CaF2-type CoSi₂ by DFT-PBE (remark: without LO-TO splitting) => highest zone-center phonon 332 cm⁻¹